At the HSE06-D3(BJ)//r2SCAN+rVV10 level, the reaction SiH3* + H* → SiH4(g) (recombinative desorption) at two neighbouring top atoms (In-SiH3 and In-H) on H/InN(0001), with the reaction site excluded from the H coverage (H on 3 of every 4 surface atoms, 1.30 nm² slab cell) (remark: r2SCAN+rVV10 missed its lab check on barriers) shows an overall reaction barrier, maximum energy rise from any state to a subsequent state, including product desorption of 1.41 eV.

According to RPBE on rescaled rev-vdW-DF2 geometries, inward diffusion of F at hexagonal MoSi<sub>2</sub>(10-11) terminated by Si (weakest-bound of 7 F adatoms per supercell (9.8 atoms/nm²), from its preferred subsurface site in the top 2.15 Å to its preferred site 2.15 to 4.3 Å below the surface, others still adsorbed) (remark: not checked against measurements; a whole plane shifted sideways, so it may depend on the slab's size) has an E<sub>a</sub> (overall, without ZPE) of 1.03 eV.

According to BEEF-vdW on rescaled rev-vdW-DF2 geometries, H diffusion into the Si-terminated Mo<sub>3</sub>Si(110) surface (initial state: most stable surface site, final state: most stable subsurface site down to 2.15 Å, moving atom: the most weakly adsorbed of 7 H per cell (10.3 nm⁻²), others remain adsorbed) (remark: not checked against measurements; a lower route may have been missed) has an E<sub>a</sub> (overall, without ZPE) of 1.06 eV.

According to RPBE on rescaled rev-vdW-DF2 geometries, P migration at Cu(100) (toward the bulk) (1.7 P nm⁻², incorporation from the most stable surface site into the most stable subsurface site (2.15–4.3 Å deep)) (remark: not checked against measurements; the saddle leads to a state with a displaced host atom) has an E<sub>a</sub> (overall, without ZPE) of 2.92 eV.

According to rev-vdW-DF2, inward diffusion of F at the Al-terminated Al3Ti(110) surface (1.4 F atoms/nm², from its most stable site up to 2.15 Å deep to that 2.15 to 5 Å deep) (remark: not checked against measurements) has an E<sub>a</sub> (overall, without ZPE) of 0.30 eV, a barrier zero-point correction ΔZPE of -0.01 eV and an attempt frequency at 300 °C of 3.1e+12 s⁻¹.

According to RPBE on rescaled rev-vdW-DF2 geometries, outward F diffusion at Mo(100) (8 F* per cell, areal density 10.1 nm⁻², weakest-binding F emerging from its minimum-energy site ≤ 2.15 Å deep to its minimum-energy surface site, other F* staying adsorbed) (remark: not checked against measurements; a lower route may have been missed; the saddle leads to a state with another adatom moved) has an E<sub>a</sub> (overall, without ZPE) of 0.00 eV.

At the HSE06-D3(BJ)//r2SCAN+rVV10 level, the reaction Si-H* + La(iPrCp)3 → Si-La(iPrCp)2* + iPrCpH (ligand exchange on a hydrogen-ended surface) on Si(100)-(2×1):H (one H per dimer atom) (computational cell spanning 1.18 nm^2) (remark: not checked against measurements) shows an effective barrier with desorption included (largest climb from any state to a later one along the reaction path) of 1.54 eV.

At the HSE06-D3(BJ)//r2SCAN+rVV10 with a ωB97M-V cluster correction level, the etch step (*O)3Si(OSi(CH3)3) + HF(g) + NH3(g) → (*O)2SiF(OSi(CH3)3) + *OH + NH3(g) (HF breaking the Si-O back bond, with NH3 as the proton's relay) on a-SiO<sub>2</sub> with 2.1 OSiMe3/nm² and 2.1 OH/nm² (at the Si atom initially coordinated to four O atoms at 1.59, 1.61, 1.65 and 1.65 Å, breaking the 1.61 Å bond, 1.45 nm² supercell) (remark: r2SCAN+rVV10 missed its lab check on barriers; a better way to the gas may need less; one patch of a glass that a learned potential made; one site of one small amorphous model) shows an effective barrier (largest energy rise from an earlier to a later state along the pathway, including desorption) of 1.21 eV.

According to rev-vdW-DF2, H diffusion toward the bulk at the (0001) face of Co in its ferromagnetic state (weakest-bound of 7 H adatoms per supercell (14.7 atoms/nm²), from its preferred subsurface site in the top 2.15 Å to its preferred site 2.15 to 4.3 Å below the surface, others still adsorbed) (remark: not checked against measurements) has an E<sub>a</sub> (overall, without ZPE) of 0.56 eV, a barrier zero-point correction ΔZPE of 0.02 eV and an attempt frequency at 300 °C of 9.3e+12 s⁻¹.

According to r2SCAN+rVV10, the reaction O-H* + SnCl4 → O-SnCl3* + HCl (first ligand exchange) on hydroxylated β-Ga<sub>2</sub>O<sub>3</sub>(010) with a terminal-OH coverage of 5.8 per nm² and a bridging-OH coverage of 5.8 per nm² (1.37 nm² simulation cell) (remark: this method missed its lab check on barriers; the path ends above the lowest product, and the step's own rise may be far lower) has an overall reaction barrier, maximum energy rise from any state to a subsequent state, including product desorption of 1.44 eV.

At the r2SCAN+rVV10 level, the etch step *NH2 + *NH → *N + NH3(g) (NH3 forming from NH2 and a neighbouring NH; once the site has reacted with 3 HBr) on bare AlN(10-10) (0.93 nm² cell) (remark: not checked against measurements; a better way to the gas may need less; the initial surface may have a lower form) shows an effective barrier (largest energy rise from an earlier to a later state along the pathway, including desorption) of 4.42 eV.

At the HSE06-D3(BJ)//r2SCAN+rVV10 level, the etch step *OH + *OH → *O + H2O(g) (H2O forming from OH and a neighbouring OH; once the site has reacted with 2 HF) on clean α-Al<sub>2</sub>O<sub>3</sub>(1-102) surface (lateral cell size: 1.22 nm²) (remark: not checked against measurements; a better way to the gas may need less; the initial surface may have a lower form) shows an effective barrier (largest energy rise from an earlier to a later state along the pathway, including desorption) of 3.92 eV.

At the RPBE//r2SCAN+rVV10 level, the etch step *TaBr + *Br → TaBr2(g) (the Ta is an adatom, and takes Br from the terrace) on Br-covered Ta(110) (3.3 Br atoms per nm² on the terrace) (in-plane supercell area: 1.23 nm2) (remark: not checked against measurements; its electronic state is in doubt; the open-shell product is less sure; the saddle may be that of another motion) shows an overall activation energy with desorption included, taken as the largest climb from any state to a later one of 4.08 eV.

According to r2SCAN+rVV10 on rescaled rev-vdW-DF2 geometries, outward diffusion of H at the Si-terminated PtSi(011) surface (axes b < a < c, the most weakly bound atom of an adsorbed layer of 10.1 H atoms/nm² (8 per cell), with the others left on the surface, from its most stable site 2.37 to 4.73 Å deep to that up to 2.37 Å deep) (remark: not checked against measurements) has an E<sub>a</sub> (overall, without ZPE) of 0.26 eV.

At the ωB97M-V//r2SCAN+rVV10 level, the etch step *Ti + *OH + HCl(g) → *Ti-Cl + H2O(g) (HCl turning OH into H2O) on anatase TiO<sub>2</sub>(001) hydroxylated to 4.7 terminal OH per nm² (in-plane supercell area: 1.28 nm2) (remark: not checked against measurements; a better way to the gas may need less) shows an overall activation energy with desorption included, taken as the largest climb from any state to a later one of 1.63 eV.

According to r2SCAN+rVV10, the ligand transfer F* + SiBr4 → Br* + SiFBr3, which hands Br to a top Al atom (originally bonded to 6 F) on six-coordinate site of α-AlF<sub>3</sub>(01-12) (in-plane supercell area: 1.92 nm2) (remark: this method missed its lab check on barriers; a more strongly bound state lies off this path; the saddle may be that of another motion) has an overall activation energy with desorption included, taken as the largest climb from any state to a later one of 0.65 eV.

At the RPBE on rescaled rev-vdW-DF2 geometries level, F out-diffusion at the Si-terminated tetragonal WSi<sub>2</sub>(112) surface (4.8 at./nm² of adsorbed F (4 per simulation cell), weakest-bound atom migrating from the deeper (2.15–4.3 Å) to the shallower (≤ 2.15 Å) subsurface region, most stable site in each, others as surface spectators) (remark: not checked against measurements; metastable, as a structure with a displaced host atom lies lower) shows an E<sub>a</sub> (overall, without ZPE) of 0.95 eV.

At the BEEF-vdW on rescaled rev-vdW-DF2 geometries level, O migration at Ru(10-11) (toward the bulk) (starting at the energetically preferred surface site and ending at the preferred site in the first 2.15 Å below the surface, 1.5 O atoms/nm²) (remark: the same calculation in rev-vdW-DF2 missed its lab check) shows an E<sub>a</sub> (overall, without ZPE) of 3.11 eV.

At the RPBE//r2SCAN+rVV10 level, the ligand transfer F* + BCl3 → Cl* + BFCl2, which hands Cl to a top In atom (originally bonded to 6 F; already with 2 Cl in place of as many F) on InF<sub>3</sub>(01-12) (in-plane supercell area: 1.17 nm2) (remark: r2SCAN+rVV10 missed its lab check on barriers; other bonds change too; the product has a lower form; the saddle may be that of another motion) shows an overall activation energy with desorption included, taken as the largest climb from any state to a later one of 0.90 eV.

According to BEEF-vdW on rescaled rev-vdW-DF2 geometries, outward migration of Cl at the γ-TiAl(110) surface with Al termination (indices of the four-atom cell, 1.5 Cl atoms/nm², from its most stable site 2.15 to 5 Å deep to that up to 2.15 Å deep) (remark: not checked against measurements; metastable, as a structure with a displaced host atom lies lower; the saddle leads to a state with a displaced host atom) has an E<sub>a</sub> (overall, without ZPE) of 1.47 eV.

At the RPBE//r2SCAN+rVV10 level, the ligand transfer Cl* + Si(CH3)3(NMe2) → NMe2* + SiCl(CH3)3, which hands NMe2 to a top Cu atom (originally bonded to 3 Cl) on CuCl(110) (in-plane supercell area: 1.60 nm2) (remark: r2SCAN+rVV10 missed its lab check on barriers; other bonds change too; the product has a lower form; the whole slab distorted, so it may not be the real surface) shows an overall activation energy with desorption included, taken as the largest climb from any state to a later one of 2.58 eV.

According to rev-vdW-DF2//r2SCAN+rVV10, the etch step *Zn + *OH + HF(g) + NH3(g) → *Zn-F + H2O(g) + NH3(g) (HF turning OH into H2O, with NH3 as the proton's relay) on hydroxylated wurtzite ZnO(0001), with 5.6 bridging OH per nm² (1.08 nm² cell) (remark: not checked against measurements; a better way to the gas may need less; a higher saddle may lie on the way; a lower path may exist; the polar slab has an unscreened field; the saddle covers only a later part of the step) has an effective barrier (largest energy rise from an earlier to a later state along the pathway, including desorption) of 1.83 eV.

At the rev-vdW-DF2//r2SCAN+rVV10 level, the etch step *In + *OH + HBr(g) → *In-Br + H2O(g) (HBr turning OH into H2O) on hydroxylated bixbyite In<sub>2</sub>O<sub>3</sub>(111) with 3.4 bridging OH per nm² (lateral cell size: 1.78 nm²) (remark: not checked against measurements; a better way to the gas may need less; no saddle was found) shows an effective barrier (largest energy rise from an earlier to a later state along the pathway, including desorption) of 0.90 eV.

At the HSE06-D3(BJ)//r2SCAN+rVV10 level, the ligand transfer F* + Si(CH3)3(NMe2) → NMe2* + SiF(CH3)3, which hands NMe2 to a top Sc atom (originally bonded to 5 F) on (100) ScF<sub>3</sub> at the fivefold site (in-plane supercell area: 1.62 nm2) (remark: r2SCAN+rVV10 missed its lab check on barriers; the product has a lower form) shows an overall activation energy with desorption included, taken as the largest climb from any state to a later one of 2.46 eV.

According to HSE06-D3(BJ)//r2SCAN+rVV10, the reaction Ta-N-H* + AlCl3 → Ta-N-AlCl2* + HCl (next cycle's ligand exchange; following N-H* + TaCl5 → N-TaCl4* + HCl and then N-TaCl4* + NH3 → N-TaCl3(NH2)* + HCl and then N-TaCl3(NH2)* + NH3 → N-TaCl2(NH2)2* + HCl and then N-TaCl2(NH2)2* + NH3 → N-TaCl(NH2)3* + HCl and then N-TaCl(NH2)3* + NH3 → N-Ta(NH2)4* + HCl; the grafted Ta is bonded to one NH of the surface) on β-Si<sub>3</sub>N<sub>4</sub>(0001) terminated with 6.0 NH<sub>2</sub> and 6.0 NH groups per nm² (computational cell spanning 1.50 nm^2) (remark: r2SCAN+rVV10 missed its lab check on barriers; a higher saddle may lie on the way; a lower path may exist; the path ends above the lowest product, and the step's own rise may be far lower) has an effective barrier with desorption included (largest climb from any state to a later one along the reaction path) of 2.15 eV.

According to BEEF-vdW on rescaled rev-vdW-DF2 geometries, outward B diffusion at Rh(110) (1.6 B/nm², most stable site at 2.15–4.3 Å depth → most stable site at depth ≤ 2.15 Å) (remark: not checked against measurements) has an E<sub>a</sub> (overall, without ZPE) of 1.77 eV.

At the r2SCAN+rVV10 on rescaled rev-vdW-DF2 geometries level, bulkward diffusion of O at C54-phase TiSi<sub>2</sub>(131) (Si/Ti termination) (axes a < b < c, the most weakly bound atom of an adsorbed layer of 5.4 O atoms/nm² (4 per cell), with the others left on the surface, from its most stable site on the surface to that up to 2.15 Å deep) (remark: not checked against measurements; a lower route may have been missed; the saddle leads to a state with another adatom moved) shows an E<sub>a</sub> (overall, without ZPE) of 2.00 eV.

According to HSE06-D3(BJ)//r2SCAN+rVV10, the etch step (*Ge)3GeH + CF3(g) → (*Ge)3Ge• + CHF3(g) (CF3• taking H) on hydrogen-terminated germanium (111) with one Ge-H bond per top-layer atom (lateral cell size: 1.25 nm²) (remark: this method missed its lab check on barriers; no saddle was found; semilocal DFT tends to lower or remove radicals' barriers; the barrier from the intact adsorbed state is unknown) has an effective barrier (largest energy rise from an earlier to a later state along the pathway, including desorption) of 0.16 eV.

According to rev-vdW-DF2//r2SCAN+rVV10, the ligand transfer F* + GaCl3 → Cl* + GaFCl2, which hands Cl to a top La atom (originally bonded to 9 F) on LaF<sub>3</sub>(0001) (in-plane supercell area: 1.33 nm2) (remark: r2SCAN+rVV10 missed its lab check on barriers; a higher saddle may lie on the way; a lower path may exist; a more strongly bound state lies off this path) has an overall activation energy with desorption included, taken as the largest climb from any state to a later one of 1.64 eV.

According to RPBE//r2SCAN+rVV10, the reaction O-H* + O-SiH(NMe2)2* → (O)2SiH(NMe2)* + HNMe2 (later ligand exchange; following O-H* + SiH(NMe2)3 → O-SiH(NMe2)2* + HNMe2; the grafted Si is bonded to one O of the surface) on hydroxylated monoclinic HfO2(001), with 7.6 bridging OH per nm² (1.06 nm² cell) (remark: r2SCAN+rVV10 missed its lab check on barriers; a higher saddle may lie on the way; a lower path may exist; the path ends above the lowest product, and the step's own rise may be far lower) has an effective barrier with desorption included (largest climb from any state to a later one along the reaction path) of 0.70 eV.

At the r2SCAN+rVV10 on rescaled rev-vdW-DF2 geometries level, O diffusion into the Si-terminated NbSi<sub>2</sub>(10-12) surface (initial state: most stable surface site, final state: most stable subsurface site down to 2.15 Å, moving atom: the most weakly adsorbed of 10 O per cell (9.8 nm⁻²), others remain adsorbed) (remark: not checked against measurements; the layer reconstructs the surface, and other reconstructions may be lower; metastable, as a structure with one of the layer's atoms under the surface lies lower; the saddle leads to a state with another adatom moved) shows an E<sub>a</sub> (overall, without ZPE) of 2.30 eV.

According to BEEF-vdW on rescaled rev-vdW-DF2 geometries, F out-diffusion at the Al/Rh-terminated RhAl(110) surface (the most weakly bound atom of an adsorbed layer of 10.6 F atoms/nm² (8 per cell), with the others left on the surface, from its most stable site 2.15 to 4.3 Å deep to that on the surface) (remark: not checked against measurements; the layer reconstructs the surface, and other reconstructions may be lower; metastable, as a structure with a displaced host atom lies over 1 eV lower) has an E<sub>a</sub> (overall, without ZPE) of 0.24 eV.